First-principles data

1. VO3 (space group C2/m), phosphorus substitutional on oxygen (P_O) (site 3 of 6), 8.33% P: rVV10 calculated maximum gap around the Fermi energy 0.574 eV, calculated HOMO-LUMO energy gap ΔEHL 0.000 eV
2. Ge2Si5 (space group C2/m), aluminum substitutional on silicon (AlSi) (site 3 of 5), 1 in 30: SCAN calculated maximum gap around the Fermi energy 0.703 eV, calculated HOMO-LUMO energy gap ΔEHL 0.000 eV